Calculated properties

AM05 run on Ag₃MnSe₄ [I-42m, tetragonal], (100) facet, 14.6 Å thick layer finished: calculated band gap = 0.00 eV
PET-OMat-S (machine-learned potential) run on GaNi₃Pt₄ [I4/mmm, tetragonal], (100) facet, 5.8 Å thick layer finished: surface formation energy = 1.92 J/m²
HSE06 run on NbAlO₄ [P2₁2₁2, orthorhombic] finished: calculated largest gap near EF = 3.869 eV, calculated HOMO-LUMO energy gap ΔEHL = 3.869 eV
PBEsol run on M'-TaGdO₄, C_O (4-fold site), substituted fraction x = 1/16 finished: unit cell dimension a = 5.049 Å, b lattice parameter = 5.511 Å, c-axis lattice parameter = 5.471 Å, average distance from the dopant site to its nearest neighbor = 1.579 Å, volume change per atom = 1.301 %
PBEsol run on Ru₆ZrP₄ [P-6m2, hexagonal], neutral V_P (6-fold site), 33-site supercell, all Δμ = 0 relative to the elemental phases finished: formation enthalpy = 4.37 eV
r2SCAN run on Ca2PdCuAl4 [Amm2], (010) surface, 10.4 Å film finished: work function φ = 3.78 eV
HSE06 run on TlLiNa₂Cl₆ [R3, rhombohedral], Ag_Na (site 1 of 2), substituted fraction x = 1/6 finished: calculated largest gap near EF = 2.944 eV, calculated HOMO-LUMO energy gap ΔEHL = 2.944 eV
r²SCAN+SOC run on InPt₂SrSb [P2₁/m, monoclinic], (010) facet, 6.8 Å thick layer finished: DOS near EF (about ±0.2 eV) = 0.614 states/eV per atom
HSE06 run on LaIrCoSi2 [I-4m2], Mn substituting for Co, 1 in 5 finished: DOS near EF (about ±0.4 eV) = 0.322 states/eV per atom
PBEsol run on RhK₂CsO₂ [I4/mmm, tetragonal], neutral V_K, supercell size: 30 atoms finished: M_tot per cell = 9 μB, largest atomic spin magnetic moment = 0.978 μB
SevenNet-0 (machine-learned potential) run on ordered K₃OCl₀.₅Br₀.₅ [Cmmm, orthorhombic], neutral Heᵢ, 30-site supercell, all Δμ = 0 relative to the elemental phases finished: formation enthalpy = -0.71 eV
BLYP run on Sc₄CSe₃ [Cmmm, orthorhombic] finished: calculated band gap = 0.00 eV
r2SCAN run on CrLi₅Cl₈ [Cmmm, orthorhombic], neutral V_Li (site 2 of 2), supercell size: 28 atoms (remark: doubtful) finished: calculated largest gap near EF = 2.413 eV
PBEsol run on rhombohedral KO₃I [R3m, rhombohedral], (11-20) facet, 12.3 Å thick layer finished: EA = 3.22 eV
r²SCAN+SOC run on SnRh₅YP₂ [P4/mmm, tetragonal] finished: DOS near EF (about ±0.4 eV) = 0.388 states/eV per atom
PBEsol+U run on AmOCl [P4/nmm, tetragonal], (100) facet, 5.9 Å thick layer finished: ionization potential = 4.71 eV
rVV10 run on ordered HfS₁.₂₅Te₀.₇₅ [Pm, monoclinic], neutral V_S (site 1 of 5), 24-site supercell, all Δμ = 0 relative to the elemental phases finished: formation enthalpy = 4.25 eV
HISS run on HfZrCuSi4 [Cmcm], (001) surface, 9.1 Å film finished: calculated band gap = 0.00 eV
r2SCAN run on Mo₃Ti₄ [Cm, monoclinic], (010) facet, 6.3 Å thick layer finished: DOS near EF (about ±0.2 eV) = 1.358 states/eV per atom
HSE06 run on ordered MgSe₀.₈Te₀.₂ [I-4m2, tetragonal], (100) facet, 6.4 Å thick layer finished: mean nearest-neighbor separation = 2.547 Å, film thickness measured between the outermost atomic centers = 4.881 Å, shortest interatomic contact = 2.504 Å
r²SCAN+SOC run on PdPtRhNb [I-4m2, tetragonal], neutral V_Rh, supercell size: 32 atoms finished: DOS near EF (about ±0.4 eV) = 0.635 states/eV per atom
r2SCAN run on RuH [Fm-3m], (110) surface, 9.8 Å film finished: film thickness measured between the outermost atomic centers = 8.442 Å, shortest interatomic contact = 1.882 Å
SOGGA run on PdAl2 [Fm-3m], In substituting for Al, 1 in 32 (remark: doubtful) finished: DOS near EF (about ±0.4 eV) = 0.341 states/eV per atom
r²SCAN+D3(BJ) run on Pd₂Se₃ [Cmcm, orthorhombic], 2D form, 2 ML finished: cleaving energy = 0.40 J/m²
HSE06 run on Ga₂In₄PdLa [P4/mmm, tetragonal] finished: DOS near EF (about ±0.4 eV) = 0.246 states/eV per atom
PBEsol run on CaMn3V4O12 [Im-3], Fe substituting for V, 1 in 8 finished: DOS near EF (about ±0.4 eV) = 0.546 states/eV per atom, degree of spin polarisation around EF = 27.22 %, M_tot per cell = 37.55 μB, largest atomic spin magnetic moment = 3.523 μB
MVS run on GaRhY [Pnma, orthorhombic] finished: DOS near EF (about ±0.4 eV) = 0.558 states/eV per atom
HSE06 run on Sc₂GeTe₄ [P-1, triclinic], (001) facet, 12.8 Å thick layer finished: EA = 4.49 eV
r2SCAN run on MgBaS₂, (001)-oriented film, approximately 9 Å thick, indexed in the ordered unit cell, with Pb on the outermost Ba sites finished: calculated band gap = 1.87 eV
r²SCAN+rVV10 run on InZn₂PN₄ [Pmn2₁, orthorhombic] finished: calculated largest gap near EF = 1.857 eV, calculated HOMO-LUMO energy gap ΔEHL = 1.857 eV
PBEsol run on CsC [Pnma, orthorhombic], (010) facet, 9.8 Å thick layer (remark: doubtful: the cells may differ in a second way, such as a distortion that only some of them made, so their differences needn't come from the stated change) finished: ionization potential = 2.85 eV
vdW-DF-cx run on Fe₂BaH₆, (10-11)-oriented film, approximately 9 Å thick, indexed in the ordered unit cell, with Cl on the outermost H sites (remark: doubtful: the cells may differ in a second way, such as a distortion that only some of them made, so their differences needn't come from the stated change) finished: magnetic moment per atom = 0.55 Bohr magnetons per atom